Calculations on Cl on C's site next to P on Si's site in 4H-SiC (space group P63mc) (4H polytype, charge -1, spin 1/2, on the hexagonal site of C and the quasi-cubic site of Si, about C1 symmetry, nucleus: Si with 4 C at 1.88 to 1.90 Å, 2.67 Å from the atom with the most spin) with DD-PBE0 on HSE06 geometries (remark: the isotropic part lacks core polarization) yield an isotropic ²⁹Si hyperfine coupling a of -2.77 MHz and an axial ²⁹Si hyperfine coupling b (A∥ = a + 2b) of -2.00 MHz.
With DD-PBE0 on HSE06 geometries, we obtain for Cr<sub>i</sub>–Ga<sub>Si</sub> in diamond cubic Si (space group Fd-3m) (charge +1, spin 2, about Cs symmetry, nucleus: Si with 3 Si at 2.34 to 2.39 Å, 1 Ga at 2.45 Å and 1 Cr at 2.76 Å, 2.76 Å from the atom with the most spin) (remark: the isotropic part lacks core polarization) an isotropic ²⁹Si hyperfine coupling a of -2.86 MHz and an axial ²⁹Si hyperfine coupling b (A∥ = a + 2b) of -2.34 MHz.